{"formula": "As2 Ga5 Sb3", "sg": "R3̄m", "case": "lattice fixed to that of In₅As₂Sb₃", "xc": "GGA-PBEsol", "D(E) averaged from about 0.2 eV below to about 0.2 eV above EF [states/eV per atom]": 0.585}
{"formula": "Ba1 O6 Rh1 Se1", "sg": "P312", "xc": "optPBE-vdW", "remark": "doubtful: the average over energy may be far from the value at the Fermi level itself, and can even change the other way", "D(E) averaged from about 0.2 eV below to about 0.2 eV above EF [states/eV per atom]": 0.542}
{"formula": "LaFe2Pb", "sg": "P63/mmc", "xc": "HSE06", "D(E) averaged from about 0.2 eV below to about 0.2 eV above EF [states/eV per atom]": 0.352, "electron spin polarization in an energy window around EF [%]": -32.17, "largest on-site spin moment [Bohr magnetons]": 2.836}
{"formula": "Cu1 Zn5", "sg": "P4/mmm", "case": "lattice fixed to that of Ag₅Cu", "xc": "TM", "remark": "doubtful: the cell isn't fully relaxed", "D(E) averaged from about 0.2 eV below to about 0.2 eV above EF [states/eV per atom]": 0.359}
{"formula": "Ge2 Mg1", "sg": "P6/mmm", "xc": "HSE06", "remark": "doubtful: it relaxed to a cell whose proportions differ from the given one's by over 8%", "D(E) averaged from about 0.2 eV below to about 0.2 eV above EF [states/eV per atom]": 0.345, "average electron speed at the Fermi level [10⁵ m/s]": 13.14, "total-energy difference E − E_R3̄m [meV/atom]": 142.7}
{"formula": "C1 Nb2 Se2", "sg": "R3̄m", "case": "relaxed from C2/m", "xc": "LDA", "D(E) averaged from about 0.2 eV below to about 0.2 eV above EF [states/eV per atom]": 0.228}
{"formula": "Al1 Ga1 Zn8", "sg": "C2/m", "case": "-1% (001) biaxial strain", "xc": "r²SCAN", "D(E) averaged from about 0.2 eV below to about 0.2 eV above EF [states/eV per atom]": 0.275, "mean in-plane stress σ∥ (positive = tensile) [GPa]": -1.412}
{"formula": "Ti4RuAlC2", "sg": "P-6m2", "case": "on the lattice of Zr4RuAlC2", "xc": "MS1", "D(E) averaged from about 0.2 eV below to about 0.2 eV above EF [states/eV per atom]": 0.699}
{"formula": "Hf2 O1 Zr1", "sg": "Cc", "case": "(001)-plane biaxial strain: +1%, cell clamped out of plane", "xc": "r2SCAN+D3(BJ)", "D(E) averaged from about 0.2 eV below to about 0.2 eV above EF [states/eV per atom]": 0.307, "E_strain [meV/atom]": 3.906, "mean in-plane stress σ∥ (positive = tensile) [GPa]": 3.519}
{"formula": "HfZr2N", "sg": "Immm", "case": "-1.5% biaxial strain in the (001) plane", "xc": "TM", "D(E) averaged from about 0.2 eV below to about 0.2 eV above EF [states/eV per atom]": 0.569, "average electron speed at the Fermi level [10⁵ m/s]": 3.661}
{"formula": "Ti6PtIn", "sg": "Pm-3", "case": "at 1.5 GPa", "xc": "GGA-PBEsol", "D(E) averaged from about 0.2 eV below to about 0.2 eV above EF [states/eV per atom]": 1.199}
{"formula": "MnIr2Al4", "sg": "R-3m", "xc": "r2SCAN+rVV10", "D(E) averaged from about 0.2 eV below to about 0.2 eV above EF [states/eV per atom]": 0.261, "electron spin polarization in an energy window around EF [%]": -25.99, "largest on-site spin moment [Bohr magnetons]": 3.512}